{"formula": "anatase titanium(IV) oxide", "sg": "I4₁/amd", "case": "Cr_Ti center, global-minimum configuration found for each charge state", "xc": "HSE06", "remark": "an unsure charge correction; the supercell may bias an open shell's anisotropy; not checked against measurements", "(+1/0) charge transition level above the VBM at +1.5% hydrostatic volume change [eV]": 1.265, "(+1/0) charge transition level above the VBM at +2% biaxial strain in the (001) plane [eV]": 1.182, "CTL (+1/0) from the valence band edge at +1% strain, [100] uniaxial loading, most favourable orientation [eV]": 1.210}
{"formula": "o-hafnium dioxide", "sg": "Pca2₁", "case": "Si_Hf–Va_O pair, global-minimum configuration found for each charge state", "xc": "HSE06", "remark": "the supercell may bias an open shell's anisotropy; its two charges lie on unlike sites or axes; a charge isn't stable at this strain; not checked against measurements", "(+2/+1) charge transition level above the VBM at +1.5% hydrostatic volume change [eV]": 4.248, "(+2/+1) charge transition level above the VBM at +2% biaxial strain in the (001) plane [eV]": 4.242}
{"formula": "elemental silicon-I", "case": "Al_Si–N_Si pair, global-minimum configuration found for each charge state", "xc": "HSE06", "(0/-1) charge transition level above the VBM at +1.5% hydrostatic volume change [eV]": 1.010, "ε(0/-1) − E_VBM at +2% (001) biaxial strain, lowest-energy orientation [eV]": 0.744, "CTL (0/-1) from the valence band edge at -1% strain, [110] uniaxial loading, most favourable orientation [eV]": 0.983, "CTL (0/-1) from the valence band edge at +1% strain, [110] uniaxial loading, most favourable orientation [eV]": 0.954}